DFT results

gaseous AuMe2⁺, singlet, cation of: dimethylgold
functional: ωB97X-D3(BJ)
q_Hirshfeld(Au): 0.67 e
q_Hirshfeld per Me ligand: 0.17 e